formula & space group & case & lab value & functional & remark & result \\
\hline
W$_{3}$S$_{5}$Se & Cm & ultrathin sheet, layer number N = 1 & - & r2SCAN+D3(BJ) & doubtful & ionisation energy 5.65 eV \\
β-TaNO & P21/c & (010) surface, 5.1 Å film & bulk TaNO (P21/c): band gap 2.5 eV (approximate value) & HSE06@PBE & - & calculated bandgap 1.79 eV \\
GeSi$_{3}$C & P1 & O substitutional on C (O$_\text{C}$) (next to 3 Ge and 1 Si), 1-in-6 replacement & - & GGA-PBEsol & - & a 3.614 angstrom; lattice parameter b 5.023 angstrom; unit-cell edge length c 9.436 angstrom; avg. dopant–NN distance (4 neighbors) 2.187 angstrom; ΔV/V (per-atom volumes) -0.079 % \\
SnSi$_{5}$Ge$_{6}$ & Cm & neutral Sn on the Ge site (Sn$_\text{Ge}$) (site 5 of 6), relative to the pure elements, supercell of 36 atoms & - & MACE-MPA-0 (machine-learned potential) & - & defect formation energy 0.30 eV \\
Ga$_{4}$P$_{3}$N & P$\bar{4}$3m & neutral P on the Ga site (P$_\text{Ga}$), relative to the pure elements, supercell of 32 atoms & - & PET-MAD-S 1.6 (machine-learned potential) & - & defect formation energy 1.61 eV \\
EuO & Fm$\bar{3}$m & (001) face, 5.1 Å slab & - & LDA & - & maximum local spin moment 7.090 Bohr magnetons \\
PdNiGe2 & Pmn21 & (100) surface, 3.6 Å film & - & GGA-PBEsol & - & density of electronic states g(E) within roughly 0.4 eV on either side of the Fermi level 0.621 states/eV per atom \\
ZrHfSiGeO$_{8}$ & I$\bar{4}$m2 & - & - & GGA-PBE & - & electron band mass 0.65 m_0 \\
MoW & Cmmm & (100) face, 6.3 Å slab & - & SevenNet-0 (machine-learned potential) & - & surface energy σ 4.22 J/m² \\
hcp Pt & P63/mmc & (10-10) surface, 4.8 Å film & Pt (Fm-3m): work function 5.3 eV (in vacuum) & GGA-PBE & - & work function φ 5.56 eV \\
AlInCdO$_{4}$ & R3m & - & - & GGA-PBE & - & lowest zone-centre optic mode frequency (negative when imaginary) 68.63 cm-1 \\
Al$_{2}$GaAs$_{3}$ & Immm & (001) face, 22.4 Å slab & - & r²SCAN & doubtful: it includes the strain energy of another functional's geometry & surface energy σ 0.76 J/m² \\
tetragonal CrB & I41/amd & (110) surface, 6.1 Å film & - & GGA-PBEsol & - & surface energy σ 3.31 J/m² \\
4H-Ge & P63/mmc & (0001) surface, 20.0 Å film, hydrogen-capped & - & GGA-PBEsol & doubtful: it includes the strain energy of another functional's geometry & surface formation energy with respect to the bulk and H$_{2}$ molecules 0.268 J/m² \\
Bi4SeTe5 & Pm & - & - & PBE+D3 & doubtful: it includes the strain energy of another functional's geometry & ΔH$_{f}$ -0.25 eV per atom \\
HgCd$_{4}$STe$_{4}$ & Imm2 & - & - & LDA & - & Hg$_{5}$STe$_{4}$–Cd$_{5}$STe$_{4}$ mixing energy (Imm2 endmembers as reference) 10.10 meV/atom \\
NiCoFe$_{2}$ & Pmmm & - & - & EAM (force field) & - & atomic volume 11.4 Å³/atom \\
MgZnW2O8 & P2 & neutral O vacancy (site 3 of 4), 24-atom cell, from the pure elements & - & GGA-PBE & - & defect formation energy 5.87 eV \\
rock salt RbH & Fm$\bar{3}$m & (110) face, 4.2 Å slab & - & HSE06@PBE & - & ionisation energy 3.99 eV \\
PdSr$_{2}$O$_{3}$ & Immm & neutral Pd vacancy (V$_\text{Pd}$), +3.6% biaxial strain in the (001) plane, 30-atom supercell & - & MS2 & - & calculated largest spacing between adjacent energy levels near the Fermi level 1.277 eV; calculated energy gap between occupied and unoccupied states 0.000 eV \\
C15 Mo$_{2}$Hf & - & - & a = 7.555 Å (η, MgCu2 type) & r²SCAN & - & a 7.549 angstrom \\
Fe$_{2}$MnSi & Fm$\bar{3}$m & (110) face, 7.7 Å slab & - & LDA & - & mean nearest-neighbour distance 2.318 angstrom; film thickness t from the outermost nuclear positions 5.931 angstrom; shortest interatomic distance 2.256 angstrom \\
TiGeSi & C2/c & (010) surface, 8.3 Å film & - & RPBE & - & density of electronic states g(E) within roughly 0.2 eV on either side of the Fermi level 0.535 states/eV per atom \\
CrNbC & P4/nmm & - & - & SevenNet-l3i5 (machine-learned potential) & without LO-TO splitting & highest-frequency Γ mode without LO–TO splitting 692 cm-1 \\